Computed values

At the LAK with a full core hole on r2SCAN geometries level, an O atom (neighbours Ga at 1.86 Å (which has 4 O), Ga at 1.88 Å (4 O), Zn at 2.05 Å (5 O)) in amorphous InGaZnO4 (defect-free, quenched sample 1, 1 eV broadening, energy scale calibrated to ZnO's measured peak) (remark: such values missed their lab check; a learned potential made the glass) shows an onset energy of the oxygen K-edge NEXAFS spectrum at the 0.25 Mb level of 532.11 eV, an O K-edge absorption centroid position in the 528–548 eV window of 538.60 eV, an oxygen K-edge absorption peak energy (1st of 2 peaks) of 534.6 eV and an O K-edge photoabsorption peak location (no. 2 of 2) of 538.5 eV.
At the r2SCAN with half a core hole level, an O atom (neighbours Zn at 1.92 Å (which has 4 O), In at 2.12 Å (5 O), In at 2.14 Å (6 O), In at 2.56 Å (6 O)) in amorphous oxide with a metal composition of In:Ga:Zn = 2:1:1 (no defects, quench #2, broadening = 1 eV, energy calibrated to expt. ZnO peak) (remark: such values missed their lab check; a learned potential made the glass) shows an onset energy of the oxygen K-edge NEXAFS spectrum at the 0.25 Mb level of 531.26 eV, an O K-edge absorption centroid position in the 528–548 eV window of 538.44 eV, an oxygen K-edge absorption peak energy (1st of 3 peaks) of 533.2 eV, an O K-edge photoabsorption peak location (no. 2 of 3) of 535.6 eV and a photon energy at the 3rd of 3 O K-edge absorption maxima of 538.7 eV.
According to r2SCAN with a full core hole, an O atom (neighbours Ga at 1.80 Å (which has 4 O), Ga at 1.96 Å (6 O), In at 2.09 Å (5 O)) in amorphous oxide with a metal composition of In:Ga:Zn = 1:1:2 (no defects, quench #2, broadening = 1 eV, energy calibrated to expt. ZnO peak) (remark: such values missed their lab check; a learned potential made the glass) has an onset energy of the oxygen K-edge NEXAFS spectrum at the 0.25 Mb level of 532.12 eV, an O K-edge absorption centroid position in the 528–548 eV window of 539.00 eV, an oxygen K-edge absorption peak energy (1st of 4 peaks) of 534.9 eV, an O K-edge photoabsorption peak location (no. 2 of 4) of 537.9 eV, a photon energy at the 3rd of 4 O K-edge absorption maxima of 540.3 eV and an E_peak (O K-edge XAS, peak 4 of 4) of 546.2 eV.
According to LAK with a full core hole on r2SCAN geometries, the mean spectrum of 8 random O atoms in amorphous oxide with a metal composition of In:Ga:Zn = 4:1:1 (no defects, quench #1, broadening = 1 eV, energy calibrated to expt. ZnO peak) (remark: such values missed their lab check; a learned potential made the glass) has an onset energy of the oxygen K-edge NEXAFS spectrum at the 0.25 Mb level of 531.48 eV, an O K-edge absorption centroid position in the 528–548 eV window of 538.40 eV, an oxygen K-edge absorption peak energy (1st of 2 peaks) of 533.6 eV and an O K-edge photoabsorption peak location (no. 2 of 2) of 537.6 eV.
At the LAK with a full core hole on r2SCAN geometries level, the O atom (of those within 4 Å) whose 1s level changes most at an O vacancy (charge 0) in amorphous oxide with a metal composition of In:Ga:Zn = 2:1:2 (remark: such values missed their lab check; a learned potential made the glass; some sites may ionize in a larger cell) shows a mean O K-edge absorption onset over 16 sites (cross-section threshold 0.25 Mb, 1 eV broadening, calibrated to the measured ZnO peak) of 531.81 eV, an oxygen K-edge X-ray absorption threshold, lowest of 16 sites, taken where the cross section reaches 0.25 Mb with 1 eV broadening and calibration against the measured peak of ZnO of 530.98 eV, an O K-edge onset (σ = 0.25 Mb, 1 eV broadening, calibrated to expt. ZnO peak, max. of 16 sites) of 532.43 eV, a variability (1 SD) of the O K-edge absorption threshold across 16 sites of 0.54 eV, a photon energy at which the O K-edge cross-section first reaches 0.25 Mb, averaged over the 4 sites bonded to 2 Ga and 1 Zn (1 eV broadening, calibrated to the measured ZnO peak) of 532.38 eV and a photon energy at which the O K-edge cross-section first reaches 0.25 Mb, averaged over the 4 sites bonded to 2 In and 2 Zn (1 eV broadening, calibrated to the measured ZnO peak) of 531.50 eV.
At the r2SCAN with half a core hole level, an O atom (neighbours Zn at 1.98 Å (which has 4 O), In at 2.07 Å (4 O), Zn at 2.09 Å (4 O), Zn at 2.13 Å (4 O); 2.54 Å from the defect) at an O vacancy (charge +2; the missing O was bonded to 2 In and 2 Zn; nearest metals In at 2.5 Å, Zn at 2.6 Å, Zn at 2.6 Å, Zn at 2.6 Å and In at 2.7 Å) in amorphous oxide with a metal composition of In:Ga:Zn = 5:1:6 (broadening = 1 eV, energy calibrated to expt. ZnO peak) (remark: such values missed their lab check; a learned potential made the glass) shows an onset energy of the oxygen K-edge NEXAFS spectrum at the 0.25 Mb level of 530.91 eV, an O K-edge absorption centroid position in the 528–548 eV window of 538.68 eV, an oxygen K-edge absorption peak energy (1st of 3 peaks) of 534.6 eV, an O K-edge photoabsorption peak location (no. 2 of 3) of 537.3 eV and a photon energy at the 3rd of 3 O K-edge absorption maxima of 544.4 eV.
At the r2SCAN with half a core hole level, the mean spectrum of 8 random O atoms in amorphous In-Ga-Zn oxide (In:Ga:Zn = 1:3:6) (defect-free, quenched sample 3, 1 eV broadening, energy scale calibrated to ZnO's measured peak) (remark: such values missed their lab check; a learned potential made the glass) shows an onset energy of the oxygen K-edge NEXAFS spectrum at the 0.25 Mb level of 532.28 eV, an O K-edge absorption centroid position in the 528–548 eV window of 539.00 eV, an oxygen K-edge absorption peak energy (1st of 2 peaks) of 535.1 eV and an O K-edge photoabsorption peak location (no. 2 of 2) of 537.7 eV.
According to r2SCAN with half a core hole, an O atom (neighbours Zn at 1.93 Å (which has 4 O), Zn at 1.94 Å (4 O), Zn at 1.97 Å (4 O), Zn at 1.97 Å (4 O); 2.82 Å from the defect) at an O vacancy (charge 0; the missing O was bonded to 1 In and 3 Zn; nearest metals Zn at 1.7 Å, In at 1.9 Å, Zn at 2.1 Å, Zn at 2.4 Å and Zn at 3.2 Å) in amorphous In-Zn-O with In:Zn = 1:3 (broadening = 1 eV, energy calibrated to expt. ZnO peak) (remark: such values missed their lab check; a learned potential made the glass; it may ionize in a larger cell) has an onset energy of the oxygen K-edge NEXAFS spectrum at the 0.25 Mb level of 532.31 eV, an O K-edge absorption centroid position in the 528–548 eV window of 539.10 eV, an oxygen K-edge absorption peak energy (1st of 3 peaks) of 534.5 eV, an O K-edge photoabsorption peak location (no. 2 of 3) of 537.3 eV and a photon energy at the 3rd of 3 O K-edge absorption maxima of 543.1 eV.
According to r2SCAN with half a core hole, an O atom (of a hydroxyl; neighbours In at 2.12 Å (which has 5 O), In at 2.31 Å (6 O); H at 0.979 Å; 0.98 Å from the defect) at interstitial H (charge +1; as a hydroxyl; nearest metals In at 2.5 Å, Ga at 2.6 Å, In at 2.7 Å, In at 2.7 Å and In at 2.8 Å) in amorphous oxide with a metal composition of In:Ga:Zn = 3:1:1 (broadening = 1 eV, energy calibrated to expt. ZnO peak) (remark: such values missed their lab check; a learned potential made the glass) has an onset energy of the oxygen K-edge NEXAFS spectrum at the 0.25 Mb level of 532.75 eV, an O K-edge absorption centroid position in the 528–548 eV window of 539.50 eV, an oxygen K-edge absorption peak energy (1st of 2 peaks) of 534.3 eV and an O K-edge photoabsorption peak location (no. 2 of 2) of 539.4 eV.
According to LAK with a full core hole on r2SCAN geometries, an O atom (neighbours In at 2.08 Å (which has 5 O), In at 2.15 Å (5 O), In at 2.22 Å (5 O)) in amorphous form of In2O3 (no defects, quench #3, broadening = 1 eV, energy calibrated to expt. ZnO peak) (remark: such values missed their lab check; a learned potential made the glass) has an onset energy of the oxygen K-edge NEXAFS spectrum at the 0.25 Mb level of 531.00 eV, an O K-edge absorption centroid position in the 528–548 eV window of 538.03 eV, an oxygen K-edge absorption peak energy (1st of 3 peaks) of 532.9 eV, an O K-edge photoabsorption peak location (no. 2 of 3) of 536.7 eV and a photon energy at the 3rd of 3 O K-edge absorption maxima of 542.7 eV.
At the r2SCAN with half a core hole level, an O atom (neighbours Ga at 1.84 Å (which has 4 O), Ga at 1.87 Å (4 O), Ga at 2.01 Å (5 O)) in amorphous form of Ga2O3 (no defects, quench #4, broadening = 1 eV, energy calibrated to expt. ZnO peak) (remark: such values missed their lab check; a learned potential made the glass) shows an onset energy of the oxygen K-edge NEXAFS spectrum at the 0.25 Mb level of 532.73 eV, an O K-edge absorption centroid position in the 528–548 eV window of 539.61 eV, an oxygen K-edge absorption peak energy (1st of 4 peaks) of 535.5 eV, an O K-edge photoabsorption peak location (no. 2 of 4) of 539.0 eV, a photon energy at the 3rd of 4 O K-edge absorption maxima of 541.6 eV and an E_peak (O K-edge XAS, peak 4 of 4) of 545.9 eV.
According to LAK with a full core hole on r2SCAN geometries, an O atom (neighbours Ga at 1.87 Å (which has 4 O), Ga at 2.01 Å (5 O), Zn at 2.06 Å (4 O), Zn at 2.08 Å (4 O)) in amorphous oxide with a metal composition of In:Ga:Zn = 1:1:4 (no defects, quench #2, broadening = 1 eV, energy calibrated to expt. ZnO peak) (remark: such values missed their lab check; a learned potential made the glass) has an onset energy of the oxygen K-edge NEXAFS spectrum at the 0.25 Mb level of 533.05 eV, an O K-edge absorption centroid position in the 528–548 eV window of 538.47 eV, an oxygen K-edge absorption peak energy (1st of 2 peaks) of 535.4 eV and an O K-edge photoabsorption peak location (no. 2 of 2) of 537.0 eV.
According to r2SCAN with a full core hole, an O atom (neighbours In at 2.07 Å (which has 5 O), In at 2.09 Å (6 O), In at 2.12 Å (6 O)) in amorphous In-Ga-Zn oxide (In:Ga:Zn = 2:2:1) (defect-free, quenched sample 2, 1 eV broadening, energy scale calibrated to ZnO's measured peak) (remark: such values missed their lab check; a learned potential made the glass) has an onset energy of the oxygen K-edge NEXAFS spectrum at the 0.25 Mb level of 531.22 eV, an O K-edge absorption centroid position in the 528–548 eV window of 538.25 eV, an oxygen K-edge absorption peak energy (1st of 4 peaks) of 533.2 eV, an O K-edge photoabsorption peak location (no. 2 of 4) of 536.9 eV, a photon energy at the 3rd of 4 O K-edge absorption maxima of 539.3 eV and an E_peak (O K-edge XAS, peak 4 of 4) of 546.6 eV.
According to r2SCAN with half a core hole, an O atom (neighbours Ga at 1.83 Å (which has 4 O), In at 2.05 Å (5 O), In at 2.19 Å (6 O); 2.9 Å from the defect) at an O vacancy (charge 0; the missing O was bonded to 3 In; nearest metals In at 1.7 Å, In at 1.9 Å, In at 2.6 Å, Ga at 3.4 Å and Ga at 3.5 Å) in amorphous In-Ga-O with In:Ga = 1:1 (broadening = 1 eV, energy calibrated to expt. ZnO peak) (remark: such values missed their lab check; a learned potential made the glass) has an onset energy of the oxygen K-edge NEXAFS spectrum at the 0.25 Mb level of 531.23 eV, an O K-edge absorption centroid position in the 528–548 eV window of 538.90 eV, an oxygen K-edge absorption peak energy (1st of 4 peaks) of 534.0 eV, an O K-edge photoabsorption peak location (no. 2 of 4) of 537.8 eV, a photon energy at the 3rd of 4 O K-edge absorption maxima of 541.7 eV and an E_peak (O K-edge XAS, peak 4 of 4) of 544.6 eV.
According to r2SCAN with a full core hole, an O atom (neighbours Ga at 1.81 Å (which has 4 O), Zn at 1.93 Å (4 O), In at 2.09 Å (5 O)) in amorphous oxide with a metal composition of In:Ga:Zn = 1:3:2 (no defects, quench #4, broadening = 1 eV, energy calibrated to expt. ZnO peak) (remark: such values missed their lab check; a learned potential made the glass) has an onset energy of the oxygen K-edge NEXAFS spectrum at the 0.25 Mb level of 532.15 eV, an O K-edge absorption centroid position in the 528–548 eV window of 538.83 eV, an oxygen K-edge absorption peak energy (1st of 4 peaks) of 536.3 eV, an O K-edge photoabsorption peak location (no. 2 of 4) of 539.9 eV, a photon energy at the 3rd of 4 O K-edge absorption maxima of 542.0 eV and an E_peak (O K-edge XAS, peak 4 of 4) of 547.0 eV.
According to r2SCAN with a full core hole, the mean spectrum of 8 random O atoms in amorphous oxide with a metal composition of In:Ga:Zn = 3:1:2 (no defects, quench #4, broadening = 1 eV, energy calibrated to expt. ZnO peak) (remark: such values missed their lab check; a learned potential made the glass) has an onset energy of the oxygen K-edge NEXAFS spectrum at the 0.25 Mb level of 531.46 eV, an O K-edge absorption centroid position in the 528–548 eV window of 538.47 eV, an oxygen K-edge absorption peak energy (1st of 2 peaks) of 534.5 eV and an O K-edge photoabsorption peak location (no. 2 of 2) of 537.3 eV.
According to LAK with a full core hole on r2SCAN geometries, an O atom (neighbours Ga at 1.97 Å (which has 6 O), In at 2.10 Å (6 O), In at 2.11 Å (6 O), In at 2.40 Å (5 O)) in amorphous oxide with a metal composition of In:Ga:Zn = 5:1:3 (no defects, quench #4, broadening = 1 eV, energy calibrated to expt. ZnO peak) (remark: such values missed their lab check; a learned potential made the glass) has an onset energy of the oxygen K-edge NEXAFS spectrum at the 0.25 Mb level of 531.92 eV, an O K-edge absorption centroid position in the 528–548 eV window of 538.59 eV, an oxygen K-edge absorption peak energy (1st of 2 peaks) of 534.2 eV and an O K-edge photoabsorption peak location (no. 2 of 2) of 538.8 eV.
At the r2SCAN with half a core hole level, an O atom (neighbours Ga at 1.84 Å (which has 4 O), Zn at 1.87 Å (4 O), In at 2.09 Å (6 O)) in amorphous oxide with a metal composition of In:Ga:Zn = 4:2:3 (no defects, quench #2, broadening = 1 eV, energy calibrated to expt. ZnO peak) (remark: such values missed their lab check; a learned potential made the glass) shows an onset energy of the oxygen K-edge NEXAFS spectrum at the 0.25 Mb level of 532.19 eV, an O K-edge absorption centroid position in the 528–548 eV window of 539.00 eV, an oxygen K-edge absorption peak energy (1st of 2 peaks) of 535.9 eV and an O K-edge photoabsorption peak location (no. 2 of 2) of 538.6 eV.
At the LAK with a full core hole on r2SCAN geometries level, an O atom (neighbours Ga at 1.85 Å (which has 4 O), Ga at 1.86 Å (4 O), Ga at 2.01 Å (6 O)) in amorphous oxide with a metal composition of In:Ga:Zn = 1:2:1 (no defects, quench #3, broadening = 1 eV, energy calibrated to expt. ZnO peak) (remark: such values missed their lab check; a learned potential made the glass) shows an onset energy of the oxygen K-edge NEXAFS spectrum at the 0.25 Mb level of 532.23 eV, an O K-edge absorption centroid position in the 528–548 eV window of 538.86 eV, an oxygen K-edge absorption peak energy (1st of 3 peaks) of 535.6 eV, an O K-edge photoabsorption peak location (no. 2 of 3) of 542.2 eV and a photon energy at the 3rd of 3 O K-edge absorption maxima of 543.9 eV.